Calculated properties

MgWPt6 (P4/mmm, tetragonal) by r²SCAN → plasma frequency 2.72 eV, rms Fermi velocity 2.90 ×10⁵ m/s, resistivity times mean free path 22.4 ×10⁻¹⁶ Ω m², lowest plasma frequency 2.22 eV, highest plasma frequency 2.94 eV, resistivity times mean free path along best axis 18.5 ×10⁻¹⁶ Ω m²
Sc2Pt3In2 (C2/m, monoclinic) by r²SCAN → absorption of a small sphere in water (400 to 700 nm) 16 μm²/μm³, absorption of a small sphere in water (700 to 1350 nm) 4.9 μm²/μm³
LaOs2 (P6_3/mmc, hexagonal) by r²SCAN → width of hyperbolic range 0.00 eV, mean interband ε2 from 800 to 2500 nm 55
NiAl2Cr3S8 (R3m) by r²SCAN → bulk over shear modulus 1.92, longitudinal sound speed 6.71 km/s, transverse sound speed 3.72 km/s, mean sound speed 4.14 km/s, Debye temperature 476 K, minimum lattice thermal conductivity 1.2 W/(m K)
Mg4Pd5Ga (P4/mmm) by r²SCAN → mean Bader basin volume (Mg) 5.5 Å³, mean Bader basin volume (Pd) 24.1 Å³, mean Bader basin volume (Ga) 12.1 Å³
Fr2RbBr3 (P-3m1) by r2SCAN+rVV10 → nearest neighbours (Rb–Br) 3.46 Å, nearest neighbours (Fr–Br) 3.67 Å
Li2LaPaTe4 (P2/m) by r2SCAN+rVV10 → volume 30 Å³/atom
C9H13Cl2NO2 (P2_1, monoclinic) by r2SCAN+rVV10 → electron mass (along b) 2.5 m_e, electron mass (along a) 7.0 m_e
Na2AcIrH8 (P-3m1, trigonal) by r²SCAN → energy of formation -0.5 eV/atom
Rb3TlRu2O8 (P-3m1, trigonal) by r2SCAN shifted to the HSE06 gap → refractive index at long wavelengths 2.01, electronic permittivity 4.05, refractive index at 589 nm 2.14, birefringence at long wavelengths 0.055, birefringence at 589 nm 0.054, onset of direct absorption at 1 per μm 2.43 eV
NbNiPd (Cmcm, orthorhombic) by r²SCAN → mean Bader basin volume (Nb) 13.4 Å³, mean Bader basin volume (Ni) 13.0 Å³, mean Bader basin volume (Pd) 16.1 Å³
Ti2VAl (P4/mmm, tetragonal) by r²SCAN → unscreened plasma energy of free electrons 2.80 eV, least unscreened plasma energy over polarisations 2.31 eV, lowest plasmon 16.71 eV, sunlight absorbed by an opaque piece 45 %, daylight through a 10 nm film 17 %, width of hyperbolic range 0.00 eV